Computed values

| Formula | Functional | Remark | E_GB [J/m^2] |
|---|---|---|---|
| CsCl-type RhAl with a Σ3 (44-5)/(-2-27)[1-10] asymmetric tilt grain boundary | GGA-PBEsol | not checked against measurements | 1.026 |